First-principles data

SiC (P4_2/mnm) by RPA@r²SCAN -> relative energy vs. the P63mc polymorph 95.85 meV/atom
TiTaAlC (P-3m1) by HSE06 (remark: doubtful: it includes the strain energy of another functional's geometry) -> relative energy vs. the P63mc polymorph 25.78 meV/atom
CdZnS2 (P-4m2) by GGA-PBEsol -> relative energy vs. the P63mc polymorph -15.06 meV/atom